Simulation summary

[r²SCAN] CdZn9 (space group Amm2), +1.5% biaxial strain parallel to (001): mean in-plane stress, positive in tension = 1.704 GPa
[PBE] Lu4AlNbO10 (space group Cc), -2.4% biaxial strain in the (100) plane: mean in-plane stress, positive in tension = -3.287 GPa
[PBE] BaSr2Nb3O9 (space group P4/mmm), +0.8% biaxial strain parallel to (110): mean in-plane stress, positive in tension = 2.274 GPa
[PBE] HfSiC2 (space group P3m1), +1.5% biaxial strain parallel to (0001): mean in-plane stress, positive in tension = 4.727 GPa
[PBEsol] MoWO6 (space group P4mm), +1.2% biaxial strain in the (110) plane: mean in-plane stress, positive in tension = 4.329 GPa
[LDA] In4NAs3 (space group Pmm2), +2% biaxial strain parallel to (010): mean in-plane stress, positive in tension = 2.481 GPa
[PBEsol] Pb2ZrSnO6 (space group Amm2), +2% biaxial strain parallel to (001), zero out-of-plane strain: mean in-plane stress, positive in tension = 5.907 GPa
[PBE] MgCdSn2O6 (space group R3), +1.5% biaxial strain in the (11-20) plane, other dimensions held: mean in-plane stress, positive in tension = 4.050 GPa
[r²SCAN] coesite (SiO2), +2.25% biaxial strain parallel to (001), zero out-of-plane strain: mean in-plane stress, positive in tension = 5.765 GPa
[PBEsol] ScInGaAlO6 (space group R3), +3% biaxial strain parallel to (0001), zero out-of-plane strain: mean in-plane stress, positive in tension = 13.31 GPa
[PBEsol] Au3Cu4 (space group Imm2), +2% biaxial strain parallel to (001) (remark: doubtful): mean in-plane stress, positive in tension = 2.500 GPa
[PBE] AuZn2Ga2 (space group Ccc2), -1.5% biaxial strain parallel to (010), zero out-of-plane strain (remark: doubtful): mean in-plane stress, positive in tension = -2.049 GPa
[PBE] MgYAuPb (space group F-43m), +2% biaxial strain parallel to (001): mean in-plane stress, positive in tension = 1.546 GPa
[PBEsol] In3Ga3N4Sb2 (space group Cm), +3% biaxial strain in the (100) plane, other dimensions held: mean in-plane stress, positive in tension = 4.466 GPa
[PBEsol] Cu3PS4 (space group Pm), -1.6% biaxial strain parallel to (001) (remark: doubtful): mean in-plane stress, positive in tension = -2.942 GPa
[PBE] K4Li2AsP (space group Amm2), +1.5% biaxial strain parallel to (001): mean in-plane stress, positive in tension = 0.463 GPa
[PBEsol] Ag5Cl3I2 (space group Immm), +3% biaxial strain in the (001) plane, other dimensions held: mean in-plane stress, positive in tension = 2.873 GPa
[LDA] AlBN2 (space group Pm), -1.2% biaxial strain parallel to (001) (remark: doubtful: it relaxed to a cell whose proportions differ from the given one's by over 8%): mean in-plane stress, positive in tension = 5.710 GPa
[PBE] Ag5CuSn2 (space group Pm), +3% biaxial strain parallel to (001) (remark: doubtful): mean in-plane stress, positive in tension = 3.374 GPa
[PBEsol] BaSrHfTiO6 (space group F-43m), -2.4% biaxial strain parallel to (001), zero out-of-plane strain: mean in-plane stress, positive in tension = -12.23 GPa
[LDA] CaLaAuSi3 (space group Amm2), -0.75% biaxial strain parallel to (001): mean in-plane stress, positive in tension = -1.082 GPa
[PBE] Ba2ZrTiO6 (space group P4/mmm), -2.4% biaxial strain parallel to (110), zero out-of-plane strain: mean in-plane stress, positive in tension = -10.40 GPa
[PBE] AgAu2N (space group P4/mmm), +1% biaxial strain parallel to (001): mean in-plane stress, positive in tension = 2.204 GPa
[PBEsol] Ag3Cu2Cl5 (space group C2/m), -3% biaxial strain in the (010) plane, other dimensions held (remark: doubtful): mean in-plane stress, positive in tension = -1.862 GPa
[PBE] WGa2B2 (space group Imm2), -1.6% biaxial strain parallel to (100): mean in-plane stress, positive in tension = -5.753 GPa
[PBEsol] In2GaAlSb4 (space group P-4m2), +2.4% biaxial strain parallel to (001), zero out-of-plane strain: mean in-plane stress, positive in tension = 2.202 GPa
[PBEsol] Tl6SiGeF14 (space group Cmmm), +2.4% biaxial strain parallel to (100), zero out-of-plane strain: mean in-plane stress, positive in tension = 1.721 GPa
[LDA] kesterite-type Cu2ZnGeSe4, -4.5% biaxial strain parallel to (100), zero out-of-plane strain: mean in-plane stress, positive in tension = -9.322 GPa
[PBEsol] Cd2SeTe (space group P-4m2), +3% biaxial strain in the (001) plane, other dimensions held: mean in-plane stress, positive in tension = 2.612 GPa
[PBEsol] SiGe5N8 (space group Pm), -2.4% biaxial strain parallel to (001): mean in-plane stress, positive in tension = -9.194 GPa
[PBEsol] CdPbSSe (space group R3m), +2% biaxial strain parallel to (10-10), zero out-of-plane strain: mean in-plane stress, positive in tension = 2.627 GPa
[r²SCAN] SnGeS2 (space group Cm), +1.5% biaxial strain in the (001) plane (remark: doubtful: it relaxed to a cell whose proportions differ from the given one's by over 8%): mean in-plane stress, positive in tension = 0.592 GPa